1. Co$_{4}$Y$_{2}$Si$_{3}$P (P4mm), +1% uniaxial strain along [110]: PBEsol+DMFT largest screened d-shell local moment in the paramagnetic phase 0.307 μB, largest equal-time local magnetic moment of any d shell 1.388 μB, quasiparticle mass enhancement 1/Z 1.444
2. Na$_{5}$FCl$_{4}$ (I4/mmm): r²SCAN D$_{calc}$ 2.084 g/cm3, mean nearest-neighbour (NN) spacing 2.563 Å, length of lattice vector a 9.036 Å, c-axis length 5.381 Å, first-shell ⟨d⟩ at the Na site 2.676 Å
3. Bi$_{2}$CdS$_{4}$ (R-3m), -0.75% uniaxial strain along [1-100]: r2SCAN+D3(BJ) calculated E$_{g}$ (direct) 1.249 eV
4. CsK2I3 (P-3m1): GW (G₀W₀@r2SCAN) calculated E$_{g}$ (direct) 6.383 eV
5. B4SbAsP2 (Pm): GGA-PBEsol (remark: doubtful: the gap is so narrow that the bands may be inverted) harmonic average of the effective mass of holes over crystal directions 0.340 m_e
6. Al$_{2}$GaP$_{3}$ (P3m1): GGA-PBEsol (remark: without LO-TO splitting) ω$_{max}$(Γ) 441 cm-1
7. La$_{6}$PAs$_{5}$ (C2/m), +1.5% shear strain between [001] and [010]: PET-MAD-S 1.6 (machine-learned potential) E$_{strained}$ − E$_{unstrained}$ 0.971 meV/atom, τ$_{shear}$ 0.703 GPa
8. In$_{2}$PAs (P3m1): HSE (remark: doubtful: it includes the strain energy of another functional's geometry) E$_{rel}$ (reference: P-3m1 ordering, 12% unlike pairs) 1.586 meV/atom
9. VS (Fm-3m): optPBE-vdW (remark: not the ground state) magnetic moment 1.41 Bohr magnetons per atom
10. Co$_{11}$Si$_{5}$ (Pm-3m): HSE magnetic moment 1.05 Bohr magnetons per atom
11. CoVAl (I4mm), on the lattice of CoFeAl: GGA-PBEsol mean density of states in a window of roughly ±0.2 eV centred on E$_{F}$ 0.915 states/eV per atom, ⟨v$_{F}$⟩ 2.532 10⁵ m/s
12. MnP-type NiGe, +2% biaxial strain in the (001) plane: GGA-PBEsol mean density of states in a window of roughly ±0.2 eV centred on E$_{F}$ 0.276 states/eV per atom, mean in-plane stress σ$_{∥}$ (positive = tensile) 4.368 GPa